1. SbCl5 (antimony(V) chloride) (space group P6_3/mmc), (0001) facet: r2SCAN+rVV10 surface energy per unit area 0.11 J m-2
2. CaNi2Al (space group Fm-3m), (111) surface, no spin: DFT (r2SCAN) surface energy per unit area 0.68 J m-2
3. C2N2 (space group Pbca), (102) surface: DFT (r2SCAN) surface energy per unit area 0.05 J m-2
4. A15 V3Ge(100): DFT (r2SCAN) surface energy per unit area 2.28 J m-2
5. ordered AlSb0.5As0.5(102) (space group I-42d): r2SCAN+rVV10 surface energy per unit area 0.85 J m-2
6. Mo2MnB2(211) (space group P4/mbm): DFT (r2SCAN) surface energy per unit area 3.14 J m-2
7. BaAgP(10-11) (space group P6_3/mmc): r2SCAN+rVV10 surface energy per unit area 0.88 J m-2
8. gamma-Bi2MoO6(131): r2SCAN+rVV10 surface energy per unit area 0.77 J m-2
9. Ag2Ga2Te3S(210) (space group C2): r2SCAN+rVV10 surface energy per unit area 0.47 J m-2
10. BaNd2NiO5 (space group Immm), (015) surface: r2SCAN+U surface energy per unit area 0.97 J m-2
11. Sc3ZrO (space group R3m), (10-11) surface: DFT (r2SCAN) surface energy per unit area 1.57 J m-2
12. PrZnGa(10-12) (space group P6_3/mmc): DFT (r2SCAN) surface energy per unit area 0.95 J m-2